Computed values

Al on Hf's site near the interface of amorphous HfO2 on amorphous Al2O3, 5.5 Å into the amorphous HfO2 from interface 2, at a site bonded to 6 O
functional: HSE06 hybrid DFT
remark: one site in one model; this method missed its lab check
A_iso(17O) of the atom with the highest spin population, q = 0: -62.1 MHz

interstitial O near the interface of amorphous HfO2 on amorphous In3GaZn2O8, 4.3 Å into the amorphous In3GaZn2O8 from interface 2, bonded to 2 In + 2 Zn at charge +2, bonded to 3 In + 1 Zn at charge -2
functional: HSE06 hybrid DFT
remark: one site in one model; this method missed its lab check
A_iso(17O) of the atom with the highest spin population, q = -1: -35.3 MHz